Simulation summary

## AlN(101̄0) with all Al on-top sites singly occupied by NH₂ and all N on-top sites by H, band of the Hf-Cl stretch of Cl bonded to Hf (one mode per cell) at the reacting site after the step N-H* + HfCl4 → N-HfCl3* + HCl, 0.9 nm² cell
DFT-PBEsol results
remark: not checked against measurements; the product may have lower forms; less sure, as it couples to atoms that were held; rough, from few k-points
infrared intensity (per cell, summed over both in-plane directions): 15 km/mol

## hydroxyl-terminated wurtzite-type ZnO(101̄0) with 3.0 terminal and 3.0 bridged OH per nm² plus 3.0 coadsorbed H₂O per nm², band of the wag of OH2 bonded to Zn (mixed with the rock of OH2 bonded to Zn; 4 modes per cell), 1.3 nm² cell
rev-vdW-DF2 results
remark: not checked against measurements
infrared intensity (per cell, field normal to the surface): 240 km/mol

## clean AlAs(110), band of the bend of AsH bonded to three Al (the lower in wavenumber of 2 such; one mode per cell) at the reacting site after the step AsH2C(CH3)3(g) → AsHC(CH3)3* + H* (at two bonded surface atoms (bare Al and bare As)), 1.4 nm² cell
r²SCAN+rVV10 results
remark: not checked against measurements; the product may have lower forms
infrared intensity (per cell, field normal to the surface): 0.0 km/mol

## β-Si₃N₄(0001) with 6.0 NH₂/nm² and 6.0 NH/nm², band of the rock of CH3 bonded to Si (mixed with the bend of NH bonded to two Si; the 3rd highest in wavenumber of 3 such; 2 modes per cell) at the reacting site after the step N-H* + SiMe3Cl → N-SiMe3* + HCl, 1.5 nm² cell
DFT-PBEsol results
remark: not checked against measurements; the product may have lower forms; less sure, as it couples to atoms that were held
infrared intensity (per cell, field normal to the surface): 1.1 km/mol

## hydroxylated m-HfO₂(001) surface at a bridging OH coverage of 7.6 nm⁻², band of the O-H stretch of OH bonded to three Hf (one mode per cell) at the reacting site after the step O-H* + HfCl4 → O-HfCl3* + HCl, 1.1 nm² cell
r²SCAN+rVV10 results
remark: not checked against measurements; the product may have lower forms
infrared intensity (per cell, field normal to the surface): 6.5 km/mol

## clean p(2×2)-reconstructed Si(100) surface with asymmetric dimers, band of the umbrella of CH3 bonded to N (4 modes per cell) at the reacting site after the step Hf(NEtMe)4 → Hf(NEtMe)3* + NEtMe*, 1.2 nm² cell
r²SCAN+rVV10 results
remark: not checked against measurements; this method's intensities are noisy on Si and Ge, and weak ones by twofold or more; the product may have lower forms
infrared intensity (per cell, field normal to the surface): 1.4 km/mol

## a-SiO₂ surface at a coverage of 4.1 OH/nm², band of the bend of CH bonded to two C and Hf (the 2nd highest in wavenumber of 6 such; one mode per cell) at the reacting site after the step O-H* + O-Hf(C5H5)(NMe2)2* → (O)2Hf(C5H5)(NMe2)* + HNMe2 (earlier: HfCp(NMe2)3 binds at O-H and loses NMe2 as HNMe2), 1.5 nm² cell
r²SCAN+rVV10 results
remark: not checked against measurements; one small patch, and a learned potential made the glass; the product may have lower forms
infrared intensity (per cell, field normal to the surface): 0.2 km/mol

## Ge(100)-(2×1), with one H on each dimer atom, band of the Ge-Si stretch of Si bonded to three C and Ge (mixed with the motion of the slab's own bonds; one mode per cell) at the reacting site after the step Ge-H* + SiMe3(NMe2) → Ge-SiMe3* + HNMe2, 1.3 nm² cell
r²SCAN+rVV10 results
remark: not checked against measurements; this method's intensities are noisy on Si and Ge, and weak ones by twofold or more; the product may have lower forms
infrared intensity (per cell, field normal to the surface): 2.8 km/mol

## hydroxylated α-Al2O3(0001), with 15.3 bridging OH per nm², band of the bend of OH bonded to two Al (the highest in wavenumber of 4 such; 6 modes per cell) at the reacting site before the step O-H* + O-MoF5* → (O)2MoF4* + HF (earlier: MoF6 binds at O-H and loses F as HF), 1.4 nm² cell
rev-vdW-DF2 results
remark: not checked against measurements
infrared intensity (per cell, field normal to the surface): 58 km/mol

## bare Ru(0001) surface, band of the Hf-Cl stretch of Cl bonded to Hf (one mode per cell) at the reacting site after the step HfCl4 → HfCl3* + Cl*, 1.0 nm² cell
DFT-PBEsol results
remark: not checked against measurements; the product may have lower forms
infrared intensity (per cell, field normal to the surface): 21 km/mol

## hydrogen-terminated Si-face 4H-SiC(0001) surface (one H on each surface Si), band of the torsion of CH3 bonded to Si (2 modes per cell) at the reacting site after the step Si-H* + SiMe3(NMe2) → Si-SiMe3* + HNMe2, 1.0 nm² cell
DFT-PBEsol results
remark: not checked against measurements; the product may have lower forms; less sure, as it couples to atoms that were held
infrared intensity (per cell, field normal to the surface): 0.7 km/mol